* CuAl2-type In₂Ag, nickel substitutional on silver (Ni_Ag), 1 in every 8 substituted: r²SCAN near-Fermi-level density of states (DOS, window half-width ≈ 0.4 eV) 0.375 states/eV per atom
* KMnF3, (100) film, about 9 Å thick: LDA (remark: not the ground state) magnetic moment per atom 1.00 μB/atom
* Na2InGaSe4 (I-4), (100) surface, 16.8 Å film: HSE06 ionization potential 6.11 eV
* NiPS (Pca2₁, no. 29), (010) slab, 11.0 Å thick film: LDA electron work function 5.14 eV
* In2Ga3As3Sb2 (Cm), neutral Ga-on-In antisite, 30-atom cell, from the pure elements: PBEsol defect formation enthalpy ΔHf -0.20 eV
* VMg₂I₆ (C2/m, no. 12): rVV10 magnetic moment per atom 0.33 μB/atom
* MnCo4Ge6 (I-42m), (001) surface, 8.5 Å film: HISS near-Fermi-level density of states (DOS, window half-width ≈ 0.2 eV) 0.221 states/eV per atom, electron spin polarization in an energy window around EF 40.67 %, maximum local spin moment 4.550 Bohr magnetons
* La₄Se₃SO₄ (Cm, no. 8): HSE06@PBE theoretical band gap Eg 1.41 eV
* ordered Cs₀.₂Rb₀.₈Br (Immm, no. 71): r²SCAN (remark: doubtful) hole effective mass (harmonic mean over directions) 1.574 m₀
* NbCrSi (P-62m): HSE06 theoretical band gap Eg 0.00 eV
* Ga₆P₄AsSb (P3m1, no. 156), neutral arsenic-on-phosphorus antisite (As_P) (site 3 of 4), 36-atom host supercell: HSE06 theoretical width of the largest electronic gap close to EF 0.615 eV, theoretical E_gap (HOMO-LUMO) 0.615 eV
* Ti₃Zr₂Si₄ (P2₁/c, no. 14), (010) slab, 6.8 Å thick film: MACE-MPA-0 (machine-learned potential) surface formation energy 2.27 J m⁻²
* AlAuNb₄C₂ (P-6m2, no. 187): WC near-Fermi-level density of states (DOS, window half-width ≈ 0.2 eV) 0.383 states/eV per atom
* Ga₂Ti₆Se (Fm-3m, no. 225): MACE-MPA-0+D3(BJ) (machine-learned potential) volume 17.2 Å³/atom
* IrBa₆O₂ (C2/m, no. 12), (010) slab, 4.4 Å thick film: r²SCAN electron work function 2.17 eV
* CeCu2Si2 (I4/mmm): PBEsol near-Fermi-level density of states (DOS, window half-width ≈ 0.2 eV) 1.310 states/eV per atom